First-principles data

[ωB97M(2) with measured sublimation enthalpies] reaction Co(CH2CHCH2)(CO)3(g) + 3 H2O2(g) → Co(s) + 3 CO2(g) + 3 CO(g) + 11/2 H2(g) (remark: the same calculation in ωB97M-V missed its lab check): reaction enthalpy at 298 K = -4.93 eV
[DD-PBE0 on HSE06 geometries] β-Ga2O3, Mg–Mg complex (Mg_{Ga}–Mg_{Ga}), charge 0, spin 1, on the Ga site with 4 O at a mean 1.84 Å and the Ga site with 6 O at a mean 2.00 Å, about C1 symmetry, nucleus: O with 3 Ga at 1.87 to 2.02 Å, 3.96 Å from the atom with the most spin: isotropic hyperfine interaction with the oxygen-17 nucleus = -27.6 MHz, uniaxial hyperfine constant b of the oxygen-17 nucleus (A∥ = a + 2b) = -20.5 MHz, oxygen-17 quadrupole coupling constant (QCC) = 1.04 MHz, Voronoi spin population of the atom = 0.241 electrons
[HSE06 hybrid DFT] hafnium oxide (HfO2) [Pca2_1], Ta–Al complex (Ta_{Hf}–Al_{Hf}), charge +1, spin 1/2, about C1 symmetry, nucleus: Hf with 7 O at 2.02 to 2.46 Å, 2.46 Å from the atom with the most spin (remark: the electron may be partly the host's own; the isotropic part lacks core polarization): isotropic component of the ¹⁷⁷Hf hyperfine tensor = -9.02 MHz, dipolar ¹⁷⁷Hf hyperfine coupling constant T (A∥ = a_iso + 2T) = 0.31 MHz
[PBEsol ΔSCF on r2SCAN+rVV10 geometries] bare Si(111), with adatoms and rest atoms (2×2), surface Si atom (bonded to 3 Si, and to C of the adsorbate; 0.3 Å above the adsorbate-free surface's top heavy atom) beside reacted AlMe2Cl (split into CH3AlCl (on Si) and CH3 (on Si)), coverage 0.65 per nm² (remark: its lab check passed, but had no case like this; the real surface's full reconstruction is left out; other products may be lower): Si 2p3/2 core-level binding energy (CLBE, from the surface's pre-adsorption vacuum level, aligned to one measured peak) = 104.59 eV, Si 2p3/2 core-level shift with respect to the substrate line = 0.36 eV
[PBE0-D3(BJ)//ωB97X-D3(BJ)] isolated THF adduct ScCl3(thf) with one Cl atom split off to give ScCl2(thf), thf: tetrahydrofuran (remark: not checked against measurements): energy required to break the bond at T = 0 K = 5.20 eV
[RPBE//rev-vdW-DF2] SiH3Cl* → SiH2Cl* + H* on I-precovered, Si-terminated TaSi2(10-12) (6.5 I/nm²), A = 1.53 nm² (remark: the barrier may be far too high, as the path may not begin at the reactant's lowest pose; the surface itself rearranges; the layer rearranges into a higher form than its reference, and a lower one may exist; the search may have missed a lower arrangement of the layer; getting through the layer probably has a higher barrier): energy of the activated complex relative to the reactant in the gas phase = 1.96 eV
[r2SCAN+rVV10] a shorted capacitor of polar (Pca21) Hf0.5Zr0.5O2 (111) between Ir(111) electrodes, 6 cation planes thick, ordered alloy, fcc Ir strained to fit the film, abrupt single-domain model, polarization counted from cubic fluorite, with 1/2 F added for each outermost cation at its top interface, polarized away from the top interface (remark: not checked against measurements; includes any change in the interface's reconstruction): energy change from the stoichiometric interface (relative to F2 at 0 K, uncorrected) = -2.74 eV per F added
[B3LYP-D4/C-PCM] second intermediate in the NH3-assisted hydrolysis of the Si–N bond of Si(NHSiH3)(NH2)2-NH2 (silicon nitride cluster model) in aqueous solution, 3 further explicit waters, etchant at 1 mol/L, associative path; at this point: adduct: r(Si–N_leaving) = 1.762 Å, new-bond length d(Si–O) = 1.678 Å, angle of the new bond relative to the bond to the leaving group = 118 °